DFT results

a-Al2O3 between tungsten (110) contacts, W atom (bonded to 1 O at 2.12 Å and 10 W at 2.67 to 3.23 Å; in the electrode's outer plane) in a stack / PBEsol ΔSCF on r2SCAN geometries (remark: atoms' shifts narrowly missed their lab check; one small model of the interface; the stack has a lower, rebuilt form) / W 4f7/2 XPS peak position in binding energy (EF = 0, calibrated to one measured peak): 31.24 eV / XPS binding-energy shift of W 4f referenced to the average line in the electrode's interior: 0.09 eV / initial-state contribution to the W 4f core-level shift relative to the mean line inside the electrode: 0.21 eV / total minus initial-state W 4f core-level shift, both referenced to the mean line inside the electrode: -0.12 eV
low-cristobalite SiO2(101) carrying 4.9 single (Q³) SiOH groups per 100 Å², reaction O-Mg(C5H5)* + H2O2 → O-Mg(OOH)* + CpH (co-reactant's ligand exchange; following O-H* + MgCp2 → O-Mg(C5H5)* + CpH; the grafted Mg is bonded to one O and one OH of the surface), 1.63 nm² cell / rev-vdW-DF2//r2SCAN+rVV10 (remark: not checked against measurements) / initial-state adsorption energy ΔE_ads (negative if energetically favourable): -0.85 eV / ΔE_rxn (separated reactants → separated products): -0.30 eV / energy of the adsorbed products relative to the separated reactants, prior to desorption: -0.96 eV / energy of desorption of the volatile reaction product: 0.66 eV
GaN, complex of substitutional F on the N site and substitutional Fe on the Ga site (F_{N}–Fe_{Ga}), charge +2, spin 5/2, about Cs symmetry, nucleus: Ga with 4 N at 1.94 to 1.95 Å, 3.23 Å from the atom with the most spin / r2SCAN on HSE06 geometries (remark: the isotropic part lacks core polarization; in a test radical the isotropic part was over 25% off the all-electron value) / isotropic hf interaction constant a of ⁶⁹Ga: 8.11 MHz / dipolar hyperfine coupling T(⁶⁹Ga) (A∥ = A_iso + 2T): 1.72 MHz
a-InGaZnO (In:Ga:Zn = 2:1:3), O atom (bonded to 3 Zn; to 1 Ga and 3 Zn without the defect; 2.64 Å from the defect) at interstitial H (charge -1; as a hydroxyl; nearest metals Zn at 2.4 Å, Ga at 2.4 Å, In at 2.6 Å, In at 2.8 Å and Zn at 3.0 Å) / r2SCAN meta-GGA (remark: not checked against measurements; a learned potential made the glass; metals trap two of the electrons, and in HSE06 such forms are almost never as stable as charge +1; without the cell's charged background, about 0.2 eV higher per unit of positive charge; with the core hole its sign may differ) / initial-state ΔBE(O 1s) vs. the O mean in the defect-free film: -0.84 eV / ΔEB(O 1s, initial state) with respect to the same site in the defect-free cell: -0.71 eV
a-InGaZnO (In:Ga:Zn = 3:1:1), O atom (bonded to 3 In; 3.97 Å from the defect) at interstitial H (charge -1; as H on metal; nearest metals Zn at 1.6 Å, In at 2.3 Å, In at 2.6 Å, Zn at 3.7 Å and Ga at 3.7 Å) / r2SCAN meta-GGA (remark: not checked against measurements; a learned potential made the glass; usually not the lowest form at this charge; includes a lasting rearrangement of the glass; without the cell's charged background, about 0.2 eV higher per unit of positive charge; with the core hole its sign may differ) / initial-state ΔBE(O 1s) vs. the O mean in the defect-free film: -0.48 eV / ΔEB(O 1s, initial state) with respect to the same site in the defect-free cell: -0.47 eV
Sc+W co-substituted HfO2 with the tetragonal P42/nmc structure (cation-site fractions: 6.25% Sc, 3.12% W), stress-free, one quasi-random Hf29Sc2WO64 cell / r2SCAN meta-GGA (remark: the same calculation in r2SCAN+rVV10 missed its lab check; the tetragonal cell has distorted in this method) / energy difference from the polar Pca2_1 phase, E − E(Pca2_1): 64.5 meV per formula unit
Si2N2O (space group No. 36), substitutional vanadium on the Si site, charge -1, spin 1, about C1 symmetry, nucleus: O with 1 Si at 1.59 Å and 1 V at 1.81 Å, 1.81 Å from the atom with the most spin / HSE06 hybrid DFT / isotropic ¹⁷O HFCC: 4.64 MHz / axial component of the ¹⁷O hyperfine tensor, (A∥ − A_iso)/2: -0.88 MHz / ¹⁷O nuclear quadrupole coupling e²Qq/h: -2.60 MHz / η: 0.17 / spin-up minus spin-down electron count in the atom's Voronoi cell: 0.024 electrons / PAW-sphere s spin population of the atom: -0.001 electrons
aqueous cleavage of the Si-Sb bond of SiH2(OH)-SbH2 (a cluster model of antimony-doped silicon) by HF2⁻ with NH4⁺, 3 further explicit waters, etchant at 1 mol/L, its parts already together, associative path / ωB97M-V/SMD//B3LYP-D4 (remark: this method missed its lab check; the change with temperature is unreliable) / Gibbs free energy of activation ΔG‡ at 80 °C for the greatest climb from the reactants or any previously reached minimum: 59.2 kJ/mol / base-10 logarithm of the per-bond Eyring rate in s⁻¹ at 80 °C and a pre-associated etchant concentration of 1 mol L⁻¹: 4.1
bare NiSi(010), in the setting Pnma, whose b is the shortest axis, C atom (bonded to O and Cr, and to Si and Ni of the surface) of intact adsorbed Cr(CO)6, coverage 0.89 per nm² / r2SCAN ΔSCF on r2SCAN+rVV10 geometries (remark: not checked against measurements; the thin slab distorts; the surface is metastable, as it has a lower form; at best metastable, as a reacted form is lower) / C 1s BE shift (adsorbate-free surface WF added, ref. C bound to O and Cr in Cr(CO)6 gas): -4.49 eV / initial-state part of the C 1s shift (relative to C bonded to O and Cr in gaseous Cr(CO)6, after adding the adsorbate-free surface's work function): -0.85 eV / final-state (screening) part of the C 1s shift (relative to C bonded to O and Cr in gaseous Cr(CO)6, after adding the adsorbate-free surface's work function): -3.64 eV
the reaction CH3OH* → CH3* + OH* on Al/Ru-terminated RuAl(110) / r2SCAN+rVV10//rev-vdW-DF2 (remark: the same calculation in rev-vdW-DF2 missed its lab check; the path may rise further; only an estimate, as no saddle converged; the slab's lower magnetic state isn't used) / forward activation barrier from the adsorbed reactant: 0.70 eV / transition-state energy relative to the gas-phase reactant: -0.12 eV
the product complex of the gas-phase ligand exchange Ti(CH3)3I + Al(CH3)3 → Ti(CH3)4 + Al(CH3)2I, singlet / ωB97M-V//ωB97X-D3(BJ) (remark: not checked against measurements) / enthalpy relative to the separated reactants at 298 K: -29.3 kJ/mol
CCOH adsorbed on the Ir(100) surface / RPBE//rev-vdW-DF2 (remark: the same calculation in rev-vdW-DF2 missed its lab check) / reaction energy to form it from the gases CH4, H2O and H2: 3.07 eV